Calculated properties

According to LDA, Sb<sub>Al</sub> (6-fold site) in Cu<sub>2</sub>Al<sub>3</sub> (space group #164) (1 in 18) has an electronic DOS in a window of about ±0.4 eV centered on the Fermi energy of 0.285 states/eV per atom.

According to r²SCAN+rVV10, Cu substituting for Au in HfAuIn (space group P-6m2) (1 in 12) (remark: doubtful) has an electronic DOS in a window of about ±0.4 eV centered on the Fermi energy of 0.442 states/eV per atom.

At the r²SCAN+rVV10 level, neutral V<sub>Ti</sub> in Mg<sub>2</sub>TiGa (space group #123) (32-atom cell) shows an electronic DOS in a window of about ±0.4 eV centered on the Fermi energy of 0.534 states/eV per atom.

According to r²SCAN, neutral Zn<sub>Cu</sub> (site 3 of 3) in Pt<sub>2</sub>Cu<sub>5</sub>Zn (space group #55) (32-atom cell) has an electronic DOS in a window of about ±0.4 eV centered on the Fermi energy of 0.223 states/eV per atom.

At the LDA level, As<sub>Si</sub> (site 2 of 5) in Ge<sub>6</sub>Si<sub>5</sub>C (space group #6) (1 in 10) shows an electronic DOS in a window of about ±0.4 eV centered on the Fermi energy of 0.149 states/eV per atom.

At the r²SCAN level, CaTi2InGa3 (space group Fmm2) shows an electronic DOS in a window of about ±0.4 eV centered on the Fermi energy of 0.728 states/eV per atom, a Voigt–Reuss–Hill shear modulus of 49.43 GPa, an isotropic Young's modulus in the Voigt–Reuss–Hill (VRH) scheme of 124.2 GPa, an enthalpy of mixing ΔH<sub>mix</sub> from the I4/mmm end members CaTi<sub>2</sub>Ga<sub>4</sub> and CaTi<sub>2</sub>In<sub>4</sub> of 21.47 meV atom⁻¹, a Poisson's ratio ν<sub>H</sub> in the Hill approximation of 0.257 and a v<sub>L</sub> (polycrystal) of 5.106 km/s.

At the optB88-vdW level, neutral Rh<sub>Ga</sub> in Sc<sub>3</sub>Rh<sub>2</sub>PdGa<sub>3</sub> (space group #157) (27-atom cell) shows an electronic DOS in a window of about ±0.4 eV centered on the Fermi energy of 0.632 states/eV per atom.

According to WC, MoPd<sub>9</sub>Ag<sub>2</sub> (space group #123) has an electronic DOS in a window of about ±0.4 eV centered on the Fermi energy of 0.987 states/eV per atom.